Simulation summary

Task: estimate the r²SCAN+rVV10 result for Br2 Mg1 [P-3m1].
Answer: exfoliation energy 11.6 meV/Å² and exfoliation energy without the dispersion term 2.01 meV/Å²

Q: What does r²SCAN+rVV10 give for Sc2SbS [R-3m]?
A: The density is 4.80 g/cm³, the energy above competing phases is 69 meV/atom, the cohesive energy is 5.16 eV/atom and the states at Fermi level is 0.46 per eV per atom.

Task: estimate the r2SCAN result for Ag1 Al1 Hg2 S4 [I-42m].
Answer: bulk modulus 63 GPa

Q: What does r2SCAN give for Ge3 Th1 Ti1(30-31) [P6_3/mmc]?
A: The surface energy is 1.18 J/m².